{"compound": "Pb₂CdSn₃Te₆", "space_group": "C2/m", "method": "PBEsol", "⟨d⟩ from the Te site to its 6 NNs [Å]": 3.149}
{"compound": "tantalum digermanide (TaGe₂)", "space_group": "I4/mmm", "method": "HISS", "density of states N(E) averaged over approximately EF ± 0.2 eV [states/eV per atom]": 0.204, "mean carrier speed at the Fermi energy [10⁵ m/s]": 10.46}
{"compound": "KTlPb2Br6", "space_group": "R3", "method": "SOGGA", "conduction-band effective mass [m_0]": 0.70}
{"compound": "MgRhPdZn", "space_group": "F-43m", "method": "MACE-MPA-0 (machine-learned potential)", "average volume per atom [Å^3/atom]": 14.8}